AM05 run on α-CdSO₄ (remark: without LO-TO splitting) finished: maximum zone-center phonon frequency (no LO-TO splitting) = 1093 cm⁻¹
PBE+U run on orthorhombic MnPtMgO₄ in #74, ISPIN = 1 (remark: doubtful: it includes the strain energy of another functional's geometry) finished: energy difference ΔE with respect to the ferromagnetically initialised state = 3555 meV per Mn atom
GGA-PBEsol run on orthorhombic WTiSiGe in #25 finished: ρ_calc = 9.286 g/cc, mean nearest-neighbour distance = 2.607 Å, unit-cell edge length a = 3.057 Å, lattice parameter b = 8.066 Å, length of lattice vector c = 4.822 Å, average of the 12 shortest interatomic distances from the W site = 2.774 Å
GGA-PBEsol run on tetragonal ZrHf₃O₈ in #121, -1.5% (100) biaxial strain finished: V/N = 11 Å3/atom
r²SCAN run on rutile VO2 in P42/mnm, at 3 GPa (remark: doubtful: it includes the strain energy of another functional's geometry) finished: enthalpy difference ΔH vs. the anatase polymorph = -66.15 meV atom⁻¹
GGA-PBE run on hexagonal MoHfN₂ in #174 finished: V/N = 12 Å3/atom
r²SCAN run on B1 LiCl, [111] axis strained uniaxially by -1% (remark: doubtful) finished: minimum optical phonon frequency ω_min at the Γ point (imaginary modes negative) = 209.5 cm⁻¹
GGA-PBE run on orthorhombic Fe₄Tm₃Si₄ in #71 finished: V/N = 16 Å3/atom
GGA-PBEsol run on orthorhombic AlIn₂N₃ in #44, [001] axis strained uniaxially by -3.6% finished: V/N = 13 Å3/atom
r²SCAN run on tetragonal GeSi₃ in #115, -1.5% (100) biaxial strain finished: strain energy E_s = 6.333 meV atom⁻¹, average in-plane normal stress (+ tensile, − compressive) = -3.287 GPa
SCAN run on tetragonal NbHfCN in #123 finished: formation energy = -1.3 eV per atom
r²SCANh run on rhombohedral InZnScO₄ in #160 finished: computed lowest direct band-gap energy E_dir = 3.203 eV
PBE+D3(BJ) run on monoclinic ZrHfSe₂Te₂ in #6, [010] axis strained uniaxially by +2% finished: longest Zr bond length in the first coordination shell = 2.909 Å, average lateral strain = -0.376 %
SevenNet-l3i5 (machine-learned potential) run on orthorhombic TiZr₂HfN₂ in #38 finished: formation energy = -1.3 eV per atom
SevenNet-l3i5 (machine-learned potential) run on tetragonal CuCs₂F₄ in #139 finished: V/N = 20 Å3/atom
GGA-PBE run on trigonal Hg₃SSeTe in #156 (remark: without LO-TO splitting) finished: maximum zone-center phonon frequency (no LO-TO splitting) = 229 cm⁻¹
GGA-PBEsol run on Heusler YAu2In in Fm-3m (remark: without LO-TO splitting) finished: maximum zone-center phonon frequency (no LO-TO splitting) = 153 cm⁻¹
rigid-ion Morse (force field) run on monoclinic GeSiO₄ in #14, [001] axis strained uniaxially by -1% finished: V/N = 9 Å3/atom
DFT-LDA run on Hg5STe4 in R3m, on the lattice of Cd5STe4 finished: mean nearest-neighbour distance = 2.697 Å, average of the 4 shortest interatomic distances from the Hg site = 2.730 Å
GGA-PBEsol run on ScInO3 in R3c, -0.75% biaxial strain in the (10-10) plane finished: effective mass of electrons = 0.39 mₑ
MS2 run on orthorhombic Mg₂LiNaF₆ in #38 finished: computed lowest direct band-gap energy E_dir = 7.632 eV
r²SCAN run on rhombohedral AlInSc₂O₆ in #146 finished: V/N = 11 Å3/atom
GGA-PBEsol run on cubic TiNF in #216 finished: minimum optical phonon frequency ω_min at the Γ point (imaginary modes negative) = 171.2 cm⁻¹, relative permittivity ε_r (electronic contribution, averaged over directions) = 10.68, isotropically averaged refractive index n(λ → ∞) = 3.267, birefringence n_∥ − n_⊥ relative to the optic axis = 0.000
GGA-PBEsol run on monoclinic V₂Co₃PtSi₂ in #6 finished: electronic density of states near the Fermi level (within about 0.2 eV) = 0.704 states/eV per atom